When the gas-phase reaction Pt(hfac)2 → Pt(hfac) + hfac (hfac: hexafluoroacetylacetonato) is calculated with PBE0-D3(BJ), the Pt-L bond length in the reactant (L = leaving ligand, bound through O) is 1.972 Å, the total Mayer-Wiberg bond order to the leaving ligand is 0.89, the q_Bader(LG), reactant (LG = leaving group) is -0.53 e and the D_e to unrelaxed fragments is 536 kJ mol⁻¹.